[r²SCAN+rVV10 + harmonic transition-state theory on rescaled rev-vdW-DF2 geometries and vibrations] H out-diffusion at the stepped Rh(211) surface, neglecting tunneling effects, 1.4 hydrogen atoms per square nanometer, reaching the best surface site from the best buried site no deeper than 2.15 Å (remark: the same calculation in rev-vdW-DF2 missed its lab check; the slab may have a lower magnetic state): log₁₀(k/s⁻¹) at 200 °C = 11.6, log₁₀(k/s⁻¹) at 300 °C = 11.8, log₁₀(k/s⁻¹) at 400 °C = 12.0
[r²SCAN] In vacancy near the interface of HfO₂ on an In-terminated InAs(001) surface, 3.5 Å into the InAs from interface 2, the lower cation-terminated (001) face of InAs against HfO2, at a site bonded to 4 As (remark: one site in one model; one charge is only metastable; the defect moves or rebonds away from this site; not converged with the cell's size; the same calculation in HSE06 missed its lab check): defect transition level (+1/-1) above EV of InAs = 0.38 eV
[HISS] alpha-quartz SiO2 [P3221], C on O's site next to F on O's site, net spin 1 μB at charge 0 and 0 μB at charge -1 (remark: this method missed its lab check): (−1/0) thermodynamic transition level above the valence band edge = 5.27 eV, (−1/0) thermodynamic transition level below the conduction band edge = 3.71 eV
[HSE06] near-interfacial O_i defect in an a-HfO₂/a-In₂O₃ stack, 1.1 Å into the amorphous In2O3 from interface 2, bonded to 2 In + 1 O at charge +2, bonded to 1 Hf + 3 In at charge -2 (remark: one site in one model; shallow levels aren't counted; includes a wider rearrangement of the stack; the defect moves or rebonds away from this site; its depth differs with its charge): thermodynamically stable charge state with EF at the valence band maximum of amorphous In₂O₃ = 2 e, stable charge q with the Fermi energy at the amorphous In₂O₃ conduction-band edge = -2 e
[r²SCAN on HSE06 geometries] gallium nitride, Pd substitutional on Ga (PdGa), charge +1, spin 1, about C3v symmetry, nucleus: N with 3 Ga at 1.94 to 1.98 Å and 1 Pd at 2.06 Å, 2.06 Å from the atom with the most spin, mean of 3 alike (remark: in a test radical the isotropic part was over 25% off the all-electron value): isotropic ¹⁴N hfcc = 17.8 MHz, axial part b of the ¹⁴N hyperfine interaction (A∥ = a_iso + 2b) = 6.55 MHz
[rev-vdW-DF2] AbC BcA-stacked parallel bilayer of CdI₂-structured ZnBr₂ on HfSe₂, stacking order: bottom → top, anions: uppercase, in-plane lattices: strained to match (remark: not checked against measurements): electrostatic potential of the top vacuum region relative to the bottom one = 49.4 mV, frequency of the shearing vibration between rigid layers = 11.2 1/cm, rigid-layer LBM frequency = 27.4 1/cm
[r²SCAN+rVV10] m-Hf₀.₅Zr₀.₅O₂ (111) slab in vacuum (P21/c, 5 cation layers), alternating Hf/Zr layers, 4 substitution(s) of 2 F for one O per 49 Å² cell on each side (remark: not checked against measurements): mean d(M–O_3c) at the surface = 2.06 Å, average Bader charge on surface O atoms bonded to 3 cations = -1.27 e, mean d(M–O_4c) at the surface = 2.22 Å, average Bader charge on surface O atoms bonded to 4 cations = -1.35 e
[LAK on r²SCAN geometries] non-crystalline Ga-Zn oxide of metal composition Ga:Zn = 2:1, O atom (bonded to 2 Ga and 1 Zn; 3.57 Å from the defect) at interstitial H (charge -1; as a hydroxyl; nearest metals Ga at 2.5 Å, Ga at 2.5 Å, Ga at 2.6 Å, Ga at 3.0 Å and Ga at 3.1 Å) (remark: such values missed their lab check; a learned potential made the glass; metals trap two of the electrons; includes a lasting rearrangement of the glass): electric quadrupole coupling constant C_Q of the O-17 nucleus = 5.07 MHz
[r²SCAN ΔSCF on r²SCAN+rVV10 geometries] bare β-Ga₂O₃ (010) surface, C atom (bonded to H, O and 2 C) of intact adsorbed iPrOH, adsorbate coverage of 0.73 per nm² (remark: its lab check passed, but had no case like this; the surface is metastable, as it has a lower form): BE(C 1s) relative to E_vac of the surface prior to adsorption (single-line experimental calibration) = 292.64 eV
[HSE06-D3//r²SCAN+rVV10] WF₆ at the mono-H-terminated Ge(111) surface, one H per topmost Ge, molecularly adsorbed at 0.80 per nm² (remark: not checked against measurements; the program warned about an electronic state; the gap nearly closes, so it's sensitive to the cell and method): ΔE_ads (negative means binding) = -0.30 eV
[r²SCAN] pentatitanium trisilicide [P6₃/mcm, hexagonal], one Cl atom captured by the Si monovacancy, Cl adjacent to 9 Ti and 2 Si, including the cost of creating the vacancy, HCl as Cl source with H₂ as by-product, elemental reservoir for the removed Si (remark: not checked against measurements): energy of solution ΔE_sol (ZPE not included) = 2.35 eV, ZPE-corrected solution energy = 2.34 eV
[r²SCAN] non-crystalline In-Ga oxide of metal composition In:Ga = 3:1, O atom (bonded to 2 In and 1 Ga; 2.53 Å from the defect) at interstitial H (charge -1; as a hydroxyl; nearest metals Ga at 2.4 Å, In at 2.4 Å, In at 2.5 Å, In at 2.7 Å and In at 3.5 Å) (remark: not checked against measurements; a learned potential made the glass; metals trap two of the electrons, and in HSE06 such forms are almost never as stable as charge +1; includes a lasting rearrangement of the glass; without the cell's charged background, about 0.2 eV higher per unit of positive charge; with the core hole its sign may differ): initial-state oxygen 1s core-electron binding energy minus its mean value in the film without defects = 0.09 eV, O 1s binding energy shift without final-state effects, relative to the same atom in the absence of the defect = -0.11 eV
[r²SCAN] amorphous mixed oxide of indium, gallium and zinc in the atomic proportions 5:1:6, O atom (bonded to 1 In, 1 Ga and 1 Zn; 2.75 Å from the defect) at interstitial H (charge -1; as a hydroxyl; nearest metals Zn at 2.5 Å, Zn at 2.6 Å, Ga at 2.7 Å, In at 2.7 Å and In at 2.8 Å) (remark: not checked against measurements; a learned potential made the glass; it may ionize in a larger cell; metals trap two of the electrons, and in HSE06 such forms are almost never as stable as charge +1; includes a lasting rearrangement of the glass; without the cell's charged background, about 0.2 eV higher per unit of positive charge; with the core hole its sign may differ): initial-state oxygen 1s core-electron binding energy minus its mean value in the film without defects = 0.44 eV, O 1s binding energy shift without final-state effects, relative to the same atom in the absence of the defect = 0.00 eV
[r²SCAN] Ta2AlC [P63/mmc], Y on Al's site (remark: not checked against measurements): solution energy of Y relative to bulk Y and bulk Al = 1.95 eV
[HSE06] monoclinic zirconia [P2₁/c, monoclinic], Cl–Ca complex (ClO–CaZr), charge 0, spin 1/2, on the O site with 3 Zr at a mean 2.09 Å, about C1 symmetry, nucleus: Zr with 6 O at 2.06 to 2.19 Å and 1 Cl at 2.48 Å, 4.42 Å from the atom with the most spin (remark: this charge is never the stable one): ⁹¹Zr nuclear quadrupole coupling constant (NQCC) = -33.5 MHz, electric field gradient asymmetry parameter = 0.45, N↑ − N↓ in the atom's Voronoi cell = 0.002 electrons
[G0W0@ωB97X-D3(BJ)//ωB97X-D3(BJ)] gaseous WCl3Br, name: bromotrichlorotungsten (remark: not checked against measurements): electron binding energy of occupied level 13, numbered downward from the highest with degenerate levels taken together = 24.4 eV, electron binding energy of occupied level 14, numbered downward from the highest with degenerate levels taken together = 25.2 eV, electron binding energy of occupied level 15, numbered downward from the highest with degenerate levels taken together = 25.5 eV
[optB88-vdW//rev-vdW-DF2] dissociation of adsorbed Al(CH₃)₂Cl into Al(CH₃)₂* and Cl* on the Al/Ni-terminated (110) surface of NiAl at a Cl precoverage of 7.5 nm⁻², 0.94 nm² of surface per periodic cell (remark: the same calculation in rev-vdW-DF2 missed its lab check on clean surfaces' barriers; no saddle was found on the path): top of the proposed energy profile, with the gas-phase reactant as the zero of energy = 0.61 eV, E_top − E_top(clean surface) for the proposed reaction path, both vs. gas phase = 1.55 eV
[optB88-vdW on rev-vdW-DF2 geometries] hydroxylated rutile SnO2(110), with 4.7 terminal OH and 4.7 bridging OH per nm², ordered monolayer of the aminosilane C16H37NSi (O-H* + R-SiMe2(NMe2) → O-SiMe2R* + HNMe2, R = dodecyl), 3.11 molecules per nm², 2 per cell (remark: this kind of calculation missed its lab check; sensitive to the slab's thickness; such changes were mostly too negative): ΔWF upon coating (vacuum-level offset, band bending not included) = -0.37 eV
[r²SCAN-D4//ωB97X-D3(BJ)] prereaction complex for gas-phase formation of CoH(SiHCl₂)Cl₂ from CoCl₂ and SiH₂Cl₂ by oxidative addition (OA), S = 3/2 (remark: not checked against measurements): enthalpy change from the free reactants at 298 K = -36.7 kJ/mol
[PBEsol on HSE06 geometries] tetragonal SrTiO3 [I4/mcm], Re on Ti's site, charge +1, spin 1, about C1 symmetry, nucleus: O with 1 Re at 1.94 Å, 1 Ti at 2.02 Å and 2 Sr at 2.69 to 2.79 Å, 1.94 Å from the atom with the most spin (remark: some of the distortion may be the host's own): isotropic ¹⁷O HFCC = 0.70 MHz, uniaxial hyperfine constant b of the oxygen-17 nucleus (A∥ = a + 2b) = -4.42 MHz, nuclear quadrupole coupling constant of ¹⁷O = -1.77 MHz, N↑ − N↓ in the atom's Voronoi cell = 0.062 electrons
[DD-r²SCAN] alpha-alumina [R-3c, rhombohedral], vacancy–La complex (VO–LaAl), ground-state structure at each charge state q (remark: not checked against measurements): lowest eigenvalue of the elastic dipole tensor in charge state +2, with the Fermi level at the VBM (positive for lattice expansion) = 13.9 eV, second-largest principal value of the elastic dipole tensor Pij at q = +2 with the Fermi level at the valence band edge (positive sign for expansion) = 19.5 eV, maximum principal elastic dipole, charge +2, EF − E_VBM = 0 (positive for expansion) = 43.9 eV
[r²SCAN] cubic zinc sulfide, Na substitutional on Zn (NaZn), charge -1, atom: Zn with 4 S at 2.28 to 2.35 Å, 3.8 Å from the defect: ground-state partial charge on zinc from Bader analysis = 0.94 e, change in Zn Bader charge relative to the perfect crystal = 0.00 e
[PBE0-D3(BJ)/SMD//B3LYP-D4] aqueous Si-O hydrolysis of the Si(OH)₂-O bond in the ring cluster Si(OH)₂O(SiH₂O)₄ (model of SiO₂), NH₃-assisted, 1 M etchant, 3 more waters treated explicitly, associative channel (remark: this method missed its lab check; the change with temperature is unreliable): log10 of the Eyring rate constant per bond (s⁻¹) at 80 °C and 1 M etchant = 2.7
[RPBE on r²SCAN+rVV10 geometries] a shorted capacitor of polar (Pca21) Hf0.5Zr0.5O2 (001) between W(110) electrodes, 8 cation planes thick, ordered alloy, bcc W strained to fit the film, abrupt single-domain model, polarization counted from cubic fluorite, with Ta in place of the metal of the electrode's first plane at its top interface (remark: not checked against measurements): ΦBn(P↑) − ΦBn(P↓), averaged over both interfaces = -0.20 eV, Eup − E_down per unit area = 0.55 J/m2
[HSE06 on r²SCAN+rVV10 geometries] BeO in the flat-layer P6_3/mmc-type hexagonal structure (planarity imposed), 25% of cation sites occupied by Mg, 0 GPa, Be₃₆Mg₁₂O₄₈ quasirandom supercell, single configuration (remark: not checked against measurements): valence band offset relative to the wurtzite phase (anion-aligned) = 0.49 eV, shift of the conduction band minimum from its wurtzite-phase value, referenced to the anions = -0.56 eV
[r²SCAN] an O vacancy near the interface of Al2O3/SiO2 on Si(001), 0.0 Å into the amorphous SiO2 from interface 4, the lower (001) face of Si against SiO2, at a site bonded to 2 Si (remark: one site in one model; shallow levels aren't counted): q for all EF within the Si band gap = 0.00 e
[HSE06 ΔSCF] pseudomorphic Al₀.₂₅Ga₀.₇₅N layer on a GaN(0001) substrate, Ga atom (bonded to 3 N at 1.95 to 2.00 Å; 1.9 Å from the defect's centre; 0.9 Å into the GaN from the interface at the Ga face (0001) of GaN) at an N vacancy (charge 0; spin moment 1 μB; 1.6 Å into the GaN from the interface at the Ga face (0001) of GaN) in a stack (remark: atoms' shifts narrowly missed their lab check; one small model of the interface; the alloy is an ordered stand-in; the mean of any spin-split line): Ga 2p core-level shift relative to the mean binding energy inside defect-free GaN = -0.17 eV
[r²SCAN] InAlP₂(P-4m2):C_P 1.56%, 3.4×10²⁰ cm⁻³, ordered alloy, periodically repeated neutral dopants, lattice constants fixed at the undoped r2SCAN values, no SOC (remark: the same calculation in HSE06 missed its lab check): hole optical effective mass along c from the rigid bands of the pristine host at equal carrier density = 0.715 m₀, optical effective mass in the plane normal to c of the pure host with the Fermi level rigidly shifted to give the same hole density = 0.541 m₀
[harmonic transition-state theory on optB88-vdW//rev-vdW-DF2] surface step CCHCHCHCHCC* → CHCHCHC* + CHCC* on aluminum/copper-terminated θ-CuAl₂(101) (remark: the same calculation in rev-vdW-DF2 missed its lab check on barriers; the surface itself rearranges; the barrier may be far too high, as the path may not begin at the reactant's lowest pose): log10 kf(200 °C) in s⁻¹ = -0.3, log10 kf(300 °C) in s⁻¹ = 2.0, log10 kf(400 °C) in s⁻¹ = 3.5, log10 kb (s⁻¹ per site, unit coverages) at 300 °C = 3.7
[rev-vdW-DF2] an antiparallel bilayer of CaI2 sliding from AbC AcB to AbC BaC stacking, sites lettered from the bottom, anions in capitals (remark: not checked against measurements): a (constrained to the monolayer lattice constant aML) = 4.460 Å, change in the electrostatic potential discontinuity, top-side minus bottom-side vacuum = 11.2 mV, magnitude of ΔP_2D/2 on switching (out-of-plane dipole per unit area) = 0.050 pC/m, 2D elastic tensor component C11 of one layer = 19.8 N/m, 2D elastic tensor component C12 of one layer = 4.0 N/m
[ωB97M-V without VV10//ωB97X-D3(BJ)] gaseous TaCl3(OiPr)2, name: trichlorodiisopropoxotantalum: permanent electric dipole moment = 4.55 D
[CCSD(T) with measured sublimation enthalpies] the reaction W(C6H6)2(g) + 3 N2H4(g) → W(s) + C6H6(g) + 6 HCN(g) + 6 H2(g): enthalpy change of the reaction at 298 K = 2.00 eV